HSE06 gives Pt on Si's site in amorphous La2Si2O7 (mean over sites) (remark: this method missed its lab check; a learned potential made the glass; often inside a band) a vertical CTL (0 → +1) vs. VBM of -0.04 eV, a vertical transition level (0 → +1), depth below the conduction band minimum of 5.88 eV, a vertical CTL (-2 → -3) vs. VBM of 6.50 eV and a vertical transition level (-2 → -3), depth below the conduction band minimum of -0.62 eV.

r²SCAN+rVV10 gives amorphous Si67C33 at 2.203 g/cm³ (remark: a learned potential made the glass) a modulus of elasticity of 124.128 GPa, an average distance between bonded atoms of 2.083 angstrom, a formation energy per atom of 0.352 eV atom⁻¹ and a pressure of -5.342 GPa.

r²SCAN+rVV10 predicts that a-LaScO3 (remark: a learned potential made the glass) has a specific heat capacity in the harmonic approximation at 100 K of 0.191 J/(g K), a specific heat capacity in the harmonic approximation at 150 K of 0.288 J/(g K), a specific heat capacity in the harmonic approximation at 200 K of 0.357 J/(g K), a specific heat capacity in the harmonic approximation at 250 K of 0.404 J/(g K), a specific heat capacity in the harmonic approximation at 300 K of 0.437 J/(g K) and a specific heat capacity in the harmonic approximation at 400 K of 0.475 J/(g K).

r²SCAN+rVV10 gives a-Sb3Se2 (remark: a learned potential made the glass; this method failed its lab check; its conductivities tend to be low) a thermal conductivity at 300 K from Allen-Feldman theory of 0.181 W/mK and a thermal diffusivity α at 300 K of 0.137 mm²/s.